{"formula": "SrAlGaGe2O8", "sg": "P3", "xc": "SevenNet-l3i5 (machine-learned potential)", "remark": "doubtful: the cell and its end members may not have kept one structure", "mixing energy relative to SrAl2Ge2O8 and SrGa2Ge2O8 in the P-3 structure [meV atom⁻¹]": 1.395}
{"formula": "trigonal BaBi2Mn2", "sg": "P-3m1", "xc": "SCAN", "remark": "not the ground state", "magnetic moment per atom [μ_B/atom]": 1.98}
{"formula": "BaMg2Si2", "sg": "I4/mmm", "xc": "r²SCAN", "density of electronic states g(E) within roughly 0.2 eV on either side of the Fermi level [states/eV per atom]": 0.167, "ab-plane unscreened plasma frequency [eV]": 2.086, "mean ρ_0 × λ over crystal directions [10⁻¹⁶ Ω m²]": 66.26, "in-plane ρλ product [10⁻¹⁶ Ω m²]": 60.70}
{"formula": "Sc3Zn2Ga", "sg": "P-3m1", "case": "+0.8% biaxial strain in the (0001) plane", "xc": "PET-OMat-S (machine-learned potential)", "ΔE vs. the undeformed cell [meV atom⁻¹]": 1.404, "average in-plane normal stress (+ tensile, − compressive) [GPa]": 1.468}